First-principles data

Formula  Symmetry  Case  Functional  Remark  Result
underdense amorphous InGaZnO4 of density 5.53 g/cm³  -  In atom (bonded to 4 O and 1 H; to 4 O without the defect; 1.98 Å from the defect) at interstitial H (charge -1; as H on metal; nearest metals Zn at 1.6 Å, In at 2.0 Å, Zn at 3.2 Å, Zn at 3.3 Å and In at 3.7 Å)  HSE06 on r2SCAN geometries  such values missed their lab check, which had only other elements; a learned potential made the glass; usually not the lowest form at this charge  quadrupole coupling constant C_Q of ¹¹⁵In 215 MHz
amorphous In-Ga-Zn-O (In:Ga:Zn = 5:1:6)  -  In atom (neighbours O at 2.09, 2.10, 2.15, 2.17 and 2.27 Å; H at 2.13 Å; nearest metal Ga at 3.02 Å; 2.13 Å from the defect) at interstitial H (charge -1; as H on metal; nearest metals In at 2.1 Å, In at 2.2 Å, In at 2.2 Å, In at 2.9 Å and Zn at 2.9 Å)  r2SCAN ΔSCF  not checked against measurements; a learned potential made the glass; usually not the lowest form at this charge; without the cell's charged background, about 0.2 eV higher per unit of positive charge  In 3d core-level binding energy shift relative to the In average in the defect-free film -0.11 eV
BBB* → B2* + B* on Mo(110)  -  -  RPBE//rev-vdW-DF2  a much lower path may exist  reaction barrier measured from the adsorbed reactant 1.25 eV
(100)-oriented β-ZrF4 surface  -  reaction ZrI* + F* + SiI4(g) → ZrI2* + SiFI3(g) at a top Zr atom (originally bonded to 6 F), 1.54 nm^2 surface supercell  ωB97M-V//r2SCAN+rVV10  not checked against measurements  ligand uptake energy (negative = exothermic) -0.20 eV
surface-hydroxylated m-HfO2(-111) (2.3 OH_t and 2.3 OH_br per nm²)  -  surface O atom (bonded to 3 Hf, and to B of the adsorbate; 1.0 Å below the adsorbate-free surface's top heavy atom) beside intact adsorbed BF3, θ = 0.76 nm⁻²  r2SCAN on r2SCAN+rVV10 geometries  -  O Bader charge (ground state) -1.48 e; Bader charge on O in the core-hole state, including the charge of the hole -0.88 e
Σ13 (001) twist grain boundary in fcc Ir  -  -  r2SCAN  not checked against measurements  ideal work of separation 4.94 J m-2
Cu2O(100) with 5.6 bridging OH per nm² (a model of copper's native oxide)  -  reaction O-[C4H12NSi]* + Ru(EtCp)2 → O-Ru(EtCp)* + [C4H12NSi]EtCp (Ru(EtCp)2 = bis(ethylcyclopentadienyl)ruthenium) at a full inhibitor layer of bis(dimethylamino)dimethylsilane (bound by SiMe2(NMe2)2 + H* → SiC4H12N* + C2H7N; 1.4 per nm²), less one molecule per cell,, 1.43 nm² cell  HSE06-D3(BJ)//r2SCAN+rVV10  not checked against measurements; from a constrained structure, not a true saddle  transition-state energy referenced to the reactants at infinite separation 3.79 eV; Ea from the adsorbed state 5.23 eV
gas-phase reaction SnF4 + H2S → SnF3(SH) + HF  -  -  CCSD(T)//PBE0-D3(BJ)  not checked against measurements; the barrier from the reactants' complex may be much higher  enthalpy of activation at 298 K (one step, relative to separated reactants) 18.9 kJ mol⁻¹
amorphous In2O3  -  O atom (bonded to 4 In at 2.13 to 2.41 Å), defect-free, quenched sample 4  LAK on r2SCAN geometries  such values missed their lab check; a learned potential made the glass  C_Q(¹⁷O) -0.97 MHz
amorphous In-Ga-Zn-O (In:Ga:Zn = 4:2:3)  -  metal atom (of those within 4 Å) whose 1s level changes most at interstitial H (charge +1)  HSE06 ΔSCF on r2SCAN geometries  not checked against measurements; a learned potential made the glass; without the cell's charged background, about 0.2 eV higher per unit of positive charge; some sites include a lasting rearrangement of the glass  mean Zn 2p core-level binding-energy shift over 11 Zn sites (relative to the Zn mean in the defect-free film) 0.31 eV; lower end of the range of Zn 2p binding-energy shifts ΔEb at 11 Zn sites (zero at the Zn mean of the film without defects) -0.03 eV; Zn 2p chemical shift with respect to the average Zn 2p binding energy in the defect-free film, highest of 11 sites where that atom is zinc 0.75 eV
vacuum-separated ZrO2 (010) slab containing 6 cation layers and constructed from the monoclinic structure (space group P21/c)  -  1 NH3 adsorbed on each surface per 27 Å² cell  HSE06 on r2SCAN+rVV10 geometries  not checked against measurements  surface energy σ (mean of both faces, relative to the crystal and free NH3 at 0 K) 0.98 J m-2; energy measured from the monoclinic (P21/c) bulk and a reservoir of free NH3 at 0 K 274.3 meV per cation; reaction energy per NH3 taken up by the bare film (negative if exothermic) -0.522 eV
amorphous Ga2O3  -  Ga atom (bonded to 4 O; 3.79 Å from the defect) at an O vacancy (charge +2; the missing O was bonded to 3 Ga; nearest metals Ga at 2.2 Å, Ga at 2.3 Å, Ga at 2.7 Å, Ga at 3.3 Å and Ga at 3.8 Å)  HSE06 on r2SCAN geometries  such values missed their lab check; a learned potential made the glass  ⁷¹Ga quadrupole coupling C_Q (eQV_zz/h) 31.4 MHz
aqueous ligand substitution [SbF4(H2O)]⁻ + F⁻ → [SbF5]²⁻ + H2O  -  -  ωB97M-V/C-PCM//B3LYP-D4 with no outer waters  the same calculation in ωB97M-V/SMD missed its lab check  decadic logarithm of the complexation constant at 25 °C 8.8
solid InF3  R-3c  etch reaction InF3(s) + 2 H(Me2amd)(g) → InF(Me2amd)2(g) + 2 HF(g) (Me2amd = N,N'-dimethylacetamidinate)  ωB97M-V//r2SCAN+rVV10  only r2SCAN+rVV10 has a lab check's verdict  net reaction energy per atom removed 2.68 eV
second transition state in the aqueous oxidation of the Si-Si bond of SiH2(OH)-Si(SiH3)(GeH3)2 (a cluster model of SiGe) by peracetic acid  -  3 further explicit waters, etchant at 1 mol/L, multistep oxidation; at this point: Si-O forms, Si-Si breaks and O-O breaks  ωB97M-V/SMD//B3LYP-D4  -  WBI of the Si–Si bond to the leaving group 0.75; IAO-derived charge of the silicon center 1.02 e; partial charge on the leaving silicon from intrinsic atomic orbital analysis -0.13 e
hydroxylated α-Al2O3(0001) surface with 15.3 bridging OH groups per nm²  -  O atom (in a molecule with no bond to the surface; bonded to H and C; accepting 2 H bonds from O, donating an H bond to O) of intact adsorbed MeOH, θ = 0.73 nm⁻²  r2SCAN ΔSCF on r2SCAN+rVV10 geometries  -  O 1s binding energy (referenced to the vacuum level of the adsorbate-free surface, calibrated to one measured line) 536.86 eV; binding energy offset of the oxygen 1s photoemission peak from the substrate's own peak 2.62 eV; initial-state contribution to the substrate-referenced oxygen 1s binding-energy shift 1.56 eV; final-state relaxation term in BE(O 1s) − BE(substrate O 1s) 1.06 eV